Calculated properties

Crystal  Case  Functional  Remark  O K-edge XANES onset energy at σ = 0.25 Mb [eV]  Center of mass of the O K-edge XAS spectrum between 528 and 548 eV [eV]  E_peak (O K-edge XAS, peak 1 of 3) [eV]  E_peak (O K-edge XAS, 2nd of 3 peaks) [eV]  Energy of the 3rd of 3 peaks in the O K-edge XAS spectrum [eV]
InGaZnO₄ in a low-density amorphous state at 5.24 g/cm³  O atom (neighbours Ga at 1.80 Å (which has 4 O), In at 2.06 Å (5 O), Zn at 2.19 Å (5 O)), pristine structure from quench run 5, 1 eV line broadening, absolute energy scale set by the measured peak of ZnO  r2SCAN with half a core hole  such values missed their lab check; a learned potential made the glass  531.40  538.78  533.8  537.7  543.8